NaLi2TaS4 in I-42m
functional: r²SCAN
electronic permittivity: 3.92
lowest optical vibration at Γ: 88 cm⁻¹
highest vibration at Γ, with the longitudinal shift: 455 cm⁻¹
mean frequency of the polar vibrations: 185 cm⁻¹

pseudowollastonite-type BaGeO$_{3}$
functional: r²SCAN
electronic permittivity: 2.91
lowest optical vibration at Γ: 64 cm⁻¹
highest vibration at Γ, with the longitudinal shift: 869 cm⁻¹

MgSnGeTe3 in P3m1
functional: r²SCAN
electronic permittivity: 23.59

Na$_{2}$ZrF$_{6}$ in No. 162
functional: r²SCAN
electronic permittivity: 2.03
lowest optical vibration: 84 cm⁻¹
highest vibration at Γ, with the longitudinal shift: 596 cm⁻¹
polar coupling factor 1/ε∞ − 1/ε0: 0.321

LiMgH$_{3}$ in No. 146
functional: r²SCAN
electronic permittivity: 3.63
lowest optical vibration at Γ: -31 cm⁻¹
highest vibration at Γ, with the longitudinal shift: 1514 cm⁻¹

KMg$_{2}$Zn$_{2}$P$_{3}$ in No. 166
functional: r²SCAN
electronic permittivity: 8.49
lowest optical vibration at Γ: 45 cm⁻¹
highest vibration at Γ, with the longitudinal shift: 396 cm⁻¹
mean frequency of the polar vibrations: 47 cm⁻¹

Na$_{2}$PtS$_{2}$ in No. 71
functional: r²SCAN
electronic permittivity: 5.85

ordered Sr$_{0.5}$Ca$_{0.5}$I$_{0.5}$Cl$_{1.5}$ in No. 4
functional: r²SCAN
electronic permittivity: 3.25

GeOsS in No. 31
functional: GGA-PBEsol
electronic permittivity: 18.96
lowest optical vibration at Γ: 112 cm⁻¹
highest vibration at Γ, with the longitudinal shift: 461 cm⁻¹
mean Born charge of Os: -5.68 e
largest principal refractive index: 4.70

ordered Na$_{0.25}$Li$_{0.75}$I in No. 156
functional: r²SCAN
electronic permittivity: 3.07

CaPO3 in C2/m
functional: r²SCAN
electronic permittivity: 2.90
lowest optical vibration at Γ: 96 cm⁻¹
highest vibration at Γ, with the longitudinal shift: 1173 cm⁻¹

Mg(IO$_{3}$)$_{2}$ in No. 4
functional: r²SCAN
electronic permittivity: 3.45
lowest optical vibration at Γ: 60 cm⁻¹
highest vibration at Γ, with the longitudinal shift: 864 cm⁻¹
mean frequency of the polar vibrations: 298 cm⁻¹

RbVTeO$_{6}$ in No. 76
functional: r²SCAN
electronic permittivity: 4.68
lowest optical vibration: 43 cm⁻¹
highest vibration at Γ, with the longitudinal shift: 919 cm⁻¹
largest principal refractive index: 2.19
largest principal Born charge of V: 8.24 e

Rb$_{4}$BaW$_{3}$O$_{12}$ in No. 173
functional: r²SCAN
electronic permittivity: 2.48
lowest optical vibration at Γ: -27 cm⁻¹
highest vibration at Γ, with the longitudinal shift: 945 cm⁻¹

TlPbI3 in Cmcm
functional: r²SCAN
electronic permittivity: 6.15

TlAl$_{2}$AsSe$_{6}$ in No. 1
functional: r²SCAN
electronic permittivity: 7.22

Ac$_{2}$O$_{3}$ in No. 164
functional: r²SCAN
electronic permittivity: 4.21

RbScO$_{2}$ in No. 194
functional: HSE
electronic permittivity: 3.55
lowest optical vibration at Γ: 68 cm⁻¹
highest vibration at Γ, with the longitudinal shift: 611 cm⁻¹

Zr(OH)$_{2}$F$_{2}$·5H$_{2}$O in No. 2
functional: r²SCAN
electronic permittivity: 2.39

monoclinic Ca$_{2}$Nb$_{2}$O$_{7}$
functional: r²SCAN
electronic permittivity: 4.47
lowest optical vibration at Γ: 60 cm⁻¹
highest vibration at Γ, with the longitudinal shift: 888 cm⁻¹
mean frequency of the polar vibrations: 127 cm⁻¹
ions' part of the static permittivity: 31.5

UO$_{2}$(SO$_{4}$) in No. 144
functional: r²SCAN
electronic permittivity: 2.81
lowest optical vibration: 10 cm⁻¹
highest vibration at Γ, with the longitudinal shift: 1234 cm⁻¹
width of negative permittivity between 770 and 1250 cm⁻¹: 108 cm⁻¹

Na$_{2}$CuAlP$_{2}$ in No. 72
functional: r²SCAN
electronic permittivity: 7.72
lowest optical vibration at Γ: 80 cm⁻¹
highest vibration at Γ, with the longitudinal shift: 439 cm⁻¹

ZrTiO4 in Pc
functional: r²SCAN
electronic permittivity: 5.56
lowest optical vibration at Γ: 139 cm⁻¹
highest vibration at Γ, with the longitudinal shift: 833 cm⁻¹
mean frequency of the polar vibrations: 266 cm⁻¹

K$_{4}$HgSb$_{2}$ in No. 166
functional: r²SCAN
electronic permittivity: 4.93